Calculated properties

Task: estimate the r2SCAN+U result for Ba2Ag2CuMgF14 in P-1, No. 2.
Answer: Ag 4d PDOS per atom integrated over occupied states 8.9, centroid of the occupied Ag 4d PDOS (E_VBM = 0) -3.63 eV, Ba 5p PDOS per atom integrated over occupied states 6.0, centroid of the occupied Ba 5p PDOS (E_VBM = 0) -9.33 eV, Cu 3d PDOS per atom integrated over occupied states 9.1 and centroid of the occupied Cu 3d PDOS (E_VBM = 0) -2.55 eV

Q: What does DFT (r2SCAN) give for HfSnF6 in Fm-3m, No. 225?
A: The bulk modulus B is 55 GPa.

Q: What does DFT (r2SCAN) give for Li3Al(BO3)2 in P-1, No. 2?
A: The hole effective mass at 3° from the a* axis is 3.9 m_0 and the hole effective mass mh* at 3° from the b* axis is 19 m_0.

Q: What does DFT (r2SCAN) give for Pd4Au4Sn in I4/mmm, No. 139?
A: The Pd 4d PDOS per atom integrated over occupied states is 9.4, the palladium 4d band centre (filled states only, Fermi level at zero) is -2.35 eV, the Au 5d PDOS per atom integrated over occupied states is 9.7, the gold 5d band centre (filled states only, Fermi level at zero) is -4.48 eV, the Sn 5s PDOS per atom integrated over occupied states is 1.5 and the tin 5s band centre (filled states only, Fermi level at zero) is -7.81 eV.

Task: estimate the r2SCAN+rVV10 result for RbTmZnTe3 in Cmcm, No. 63.
Answer: minimum Zn–Te interatomic distance 2.63 angstrom, minimum Tm–Te interatomic distance 3.04 angstrom and minimum Rb–Te interatomic distance 3.65 angstrom

Task: estimate the DFT (r2SCAN) result for Zr4TiZn3 in P4/mmm, No. 123.
Answer: average on-site plus induced spin moment μs per Ti 2.34 Bohr magnetons

Task: estimate the r2SCAN+rVV10 result for Rb2LiGaAs2 in Ibam, No. 72.
Answer: effective mass of electrons along the crystallographic c axis 0.32 m_0, electron effective mass along the a axis 0.74 m_0 and conduction-band effective mass along b 18 m_0

Task: estimate the DFT (r2SCAN) result for Hf2Pd3Cu4 in C2/m, No. 12.
Answer: λ_dip (reflectance) 630 nm and reflectance at the dip 47 %

Q: What does DFT (r2SCAN) give for BaCaP4O12 in P21/c?
A: The Ba 5p PDOS per atom integrated over occupied states is 6.0, the centroid of the occupied Ba 5p PDOS (E_VBM = 0) is -9.58 eV, the P 3p PDOS per atom integrated over occupied states is 1.1, the centroid of the occupied P 3p PDOS (E_VBM = 0) is -5.39 eV, the O 2p PDOS per atom integrated over occupied states is 5.1 and the centroid of the occupied O 2p PDOS (E_VBM = 0) is -2.51 eV.

Task: estimate the r2SCAN+rVV10 shifted to the HSE06 gap result for BaAl2As2 in P21/c, No. 14.
Answer: refractive index along a* (λ = 589 nm) 3.75, RI at 589 nm (along c) 4.03 and RI at 589 nm (along b) 4.09

Task: estimate the DFT (r2SCAN) result for Sc2ZrZnC in P4/mmm.
Answer: minimum Sc–C interatomic distance 2.23 angstrom, minimum Zr–C interatomic distance 2.28 angstrom and minimum Zr–Zn interatomic distance 3.15 angstrom

Task: estimate the DFT (r2SCAN) result for PdGa2Al8 in C2/m, No. 12.
Answer: average volume per atom 15.8 Å3/atom